First-principles data

amorphous Al₂O₃ with a surface fluorine density of 7.2 nm⁻², O atom (bonded to O and Al of the surface) of adsorbed atomic O, coverage 0.90 per nm² by HSE06 ΔSCF on r2SCAN+rVV10 geometries (remark: its lab check passed, but had no case like this; one small patch, and a learned potential made the glass; the surface is metastable, as it has a lower form; a bond of the surface opens; less sure, as electrons probably drifted into a level that the hole pulls down) => core-level O 1s binding energy (from the vacuum level of the adsorbate-free surface, calibrated to one measured line) 538.89 eV, core-level O 1s binding-energy shift (relative to the substrate's own line) 1.18 eV
reaction Si(CH3)(N(CH3)2)* → SiN(CH3)2* + CH3* on Mo(110) by optB88-vdW//rev-vdW-DF2 (remark: not checked against measurements) => reaction energy (each species adsorbed separately) -0.15 eV
wurtzite GaN with Li on 8.33% of the cation sites and P on 8.33% of the cation sites, stress-free, one quasi-random Ga40Li4P4N48 cell by DFT-LDA (remark: the same calculation in r2SCAN+rVV10 missed its lab check) => optical permittivity perpendicular to c 5.72, optical permittivity along c 5.96
a-SiO₂ functionalized with OH at 4.1 groups/nm², N atom (in C12H33HfN4; bonded to H, 2 C and Hf; donating an H bond to O) of reacted Hf(NEtMe)4 (turned into C12H33HfN4 (with H from the slab, on O)), coverage 0.69 per nm² by PBEsol ΔSCF on r2SCAN+rVV10 geometries (remark: not checked against measurements; one small patch, and a learned potential made the glass; the surface is metastable, as it has a lower form; other products may be lower) => core-level N 1s binding-energy shift (relative to N bonded to 2 C and Hf in gaseous Hf(NEtMe)4) 1.77 eV
CaCu₅ in P6/mmm, no. 191 by RPBE (remark: not checked against measurements) => product ρλ of resistivity and mean free path (constant mean free path, along a) 13.2 ×10⁻¹⁶ Ω m², product ρλ of resistivity and mean free path (constant mean free path, along c) 7.02 ×10⁻¹⁶ Ω m², product ρλ of resistivity and mean free path (constant mean free path, averaged over directions) 10.2 ×10⁻¹⁶ Ω m²
cluster of 2 Ni atoms on the bare InP(110) surface, lowest form found, including any reaction with the surface by rev-vdW-DF2 (remark: the same calculation in r2SCAN+rVV10 missed its lab check; an atom lies within the surface; it reacts with the surface, and a lower structure may well be missing; the program warned about an electronic state) => binding energy per atom against free atoms (positive if bound) 4.60 eV
Ga₂O₃ with an amorphous structure, O atom (bonded to 3 Ga; 2.66 Å from the defect) at an O vacancy (charge 0; the missing O was bonded to 3 Ga; nearest metals Ga at 1.5 Å, Ga at 1.7 Å, Ga at 2.0 Å, Ga at 2.8 Å and Ga at 3.1 Å) by r2SCAN meta-GGA (remark: such values missed their lab check; a learned potential made the glass) => quadrupole coupling C_Q of ¹⁷O 5.55 MHz, field-gradient asymmetry η 0.43
Si(110) slab with H atoms on the remaining surface sites, band of the Si-H stretch of SiH bonded to three Si (mixed with the Ge-H stretch of GeH3 bonded to Si; 2 modes per cell) at the reacting site before the step GeH3* → GeH* + H2(g) (at two bonded surface atoms (Si-GeH3 and Si-H)), 1.3 nm² cell by r2SCAN+rVV10 => harmonic wavenumber of the band's lowest mode 2155 cm-1, harmonic wavenumber of the band's highest mode 2163 cm-1
formation of SiBr₃* and CH₃* from SiBr₃CH₃* on (021)-oriented C49-TiSi₂ with silicon termination (axis convention a < c < b) by rev-vdW-DF2 => C-Si distance in the transition state (breaking bond) 2.44 Å, magnitude of the transition state's imaginary frequency (rigid slab) 405 cm-1, net Bader charge on the adsorbate in the transition state -0.32 e, zero-point correction to the forward barrier -0.07 eV
N on O's site in amorphous In-Ga-Zn oxide (In:Ga:Zn = 2:2:1), at an O site originally bonded to In at 2.10 Å, In at 2.11 Å, In at 2.16 Å, In at 2.65 Å, Fermi level at the conduction band minimum, against ½N2 and ½O2 by DD-PBE0 (remark: a learned potential made the glass; not checked against measurements, and a related check on crystals missed; one site in one model) => formation energy (charge +1) 6.09 eV, formation energy (charge -1) 3.04 eV
Rh(PF₃)₄* → Rh(PF₃)₃* + PF₃* on Si-terminated RhSi(011) (MnP type, lattice parameters b < a < c) by rev-vdW-DF2 (remark: this method missed its lab check; no saddle, as the path falls straight to the products) => energy of the proposed path's top above the adsorbed reactant 0.08 eV
gas-phase dissociation B(SiMe3)Cl2 → B(SiMe3)Cl + Cl by CCSD(T)//ωB97X-D3(BJ) (remark: not checked against measurements) => bond dissociation energy at 0 K 5.07 eV
bare Cu(111), Cl atom (bonded to 3 Cu of the surface; one of 2 alike) of the adsorbed product of the step MoO2Cl* → MoO2* + Cl* (earlier: MoO2Cl2 dissociates at its bond to Cl), coverage 1.14 per nm² by PBEsol ΔSCF on r2SCAN+rVV10 geometries (remark: its lab check passed, but had no case like this; the product may have lower forms) => core-level Cl 2p3/2 binding energy (from the Fermi level, calibrated to one measured line) 198.30 eV
a-InGaZnO₄ (low density, 4.75 g/cc), O atom (neighbours Ga at 1.82 Å (which has 4 O), In at 2.19 Å (5 O), In at 2.22 Å (5 O)), defect-free, quenched sample 4, 1 eV broadening, energy scale calibrated to ZnO's measured peak by r2SCAN with half a core hole (remark: not checked against measurements; a learned potential made the glass) => peak cross-section of the O K-edge absorption (1st of 3 peaks) 0.93 Mb, peak cross-section of the O K-edge absorption (2nd of 3 peaks) 1.06 Mb, peak cross-section of the O K-edge absorption (3rd of 3 peaks) 0.51 Mb
Si-terminated ZrSi₂(021) surface with an adsorbed layer of atomic oxygen (lattice constants c < a < b), 0.92 nm² cell by rev-vdW-DF2 (remark: the surface itself rearranges; lies above a mixture of thinner and denser layers in rev-vdW-DF2) => work function (13.1 per nm²) 5.27 eV, mean Bader charge per adsorbate (13.1 per nm²) -1.50 e
bare β-Si3N4(0001), band of the antisymmetric C-H stretch of CH2 bonded to C and N (one mode per cell) at the reacting site after the step Hf(NEtMe)4 → Hf(NEtMe)3* + NEtMe*, 1.5 nm² cell by r2SCAN+rVV10 (remark: such values missed their lab check in r2SCAN+rVV10; the product may have lower forms) => harmonic wavenumber 2924 cm-1, anharmonic wavenumber (Morse estimate) 2785 cm-1, harmonic wavenumber with D in place of H 2164 cm-1